PET-OMAD-S (machine-learned potential) run on LiCuIn2S4 [I-4] finished: elastic constant C44 = 28.84 GPa, Poisson's ratio (Hill average) = 0.335, longitudinal speed of sound in a polycrystal = 4.399 km/s, transverse speed of sound in a polycrystal = 2.193 km/s, elastic Debye temperature = 263.6 K